Crystal; Method; Remark; Reaction energy relative to isolated adsorbed species, without coadsorbate interactions [eV]
the reaction BF3* → BF2* + F* on Rh(100); r2SCAN+rVV10//rev-vdW-DF2; not checked against measurements; 0.36